DFT results

formula & space group & functional & volume [A^3/atom] \\
\hline
Al1 Cl2 F1 & C2/m & optB86b-vdW & 19.9 \\
LiNiBi & F-43m & r²SCAN & 18.4 \\
O8 V2 W1 & C2 & r²SCAN & 12.5 \\
Fe2 Ge1 N3 & Cc & r²SCAN & 11.2 \\